## SnSi2 [I4/mmm], (110) surface, 4.7 Å film
DFT-PBEsol results
surface energy: 0.56 J/m2

## D0a TaNi3(100) surface, 4.2 Å film
optB88-vdW results
remark: doubtful: it includes the strain energy of another functional's geometry
surface energy: 2.44 J/m2

## MoGeSi [I4mm], (100) surface, 8.2 Å film
PET-OMat-S (machine-learned potential) results
surface energy: 2.09 J/m2

## AgO [P21/c], (001) surface, 8.1 Å film
DFT-PBE results
surface energy: 0.83 J/m2